Calculated properties

r2SCAN+rVV10//rev-vdW-DF2 predicts that SiH2I2/C54-TiSi2(111) (Si-terminated) (remark: the same calculation in rev-vdW-DF2 missed its lab check on binding energies; a pose with a barely broken bond is lower; some starts fell apart, so it may be short-lived) has a harmonic Gibbs free energy of adsorption at 10 Pa and 200 °C of 0.78 eV, a harmonic Gibbs free energy of adsorption at 10 Pa and 300 °C of 1.03 eV and a harmonic Gibbs free energy of adsorption at 10 Pa and 400 °C of 1.29 eV.

r2SCAN+rVV10//rev-vdW-DF2 predicts that HF adsorbed on the Si-terminated (10-11) surface of hexagonal MoSi2 (remark: the same calculation in rev-vdW-DF2 missed its lab check on binding energies) has a harmonic Gibbs free energy of adsorption at 10 Pa and 200 °C of 0.67 eV, a harmonic Gibbs free energy of adsorption at 10 Pa and 300 °C of 0.85 eV and a harmonic Gibbs free energy of adsorption at 10 Pa and 400 °C of 1.03 eV.